ordered Rb3TeSe0.5S0.5 (#143) by GGA-PBEsol → bulk modulus B_0 15 GPa
Sn3SiS4Te4 (P1) by HSE06+D3(BJ) → E_mix (ref. SiSTe and SnSTe, both P21/c) -1.361 meV/atom
intermetallic Ba2Al (#139) by GGA-PBEsol → near-Fermi-level density of states (DOS, window half-width ≈ 0.2 eV) 0.754 states/eV per atom, mean magnitude of the group velocity on the Fermi surface 4.531 10⁵ m/s, G_Hill 11.56 GPa, VRH Young's modulus 27.54 GPa, elastic stiffness constant C11 34.84 GPa, elastic stiffness constant C12 13.96 GPa
KHBrI (#1) by LDA → volume 33.6 A^3/atom
In4GaP2Sb3 (R3m) by TM (remark: doubtful: the cell isn't fully relaxed) → volume 29.4 A^3/atom
intermetallic CoIr7 (#225) by GGA-PBEsol → bulk modulus B_0 319 GPa
KAgSbCl6 (#5) by r2SCAN+SOC → volume 30.6 A^3/atom
Ca2HgNAs (#123), lattice parameters set to Ca2HgNSb values by TM → near-Fermi-level density of states (DOS, window half-width ≈ 0.2 eV) 0.282 states/eV per atom